| compound | symmetry | system | functional | result |
|---|---|---|---|---|
| La6RuSn2 | P-62m | (10-10) surface, 21.8 Å film | r2SCAN | work function 2.42 eV |
| Rh2In9 | P21/c | - | HISS | density of states within about 0.4 eV of the Fermi level 0.248 states/eV per atom |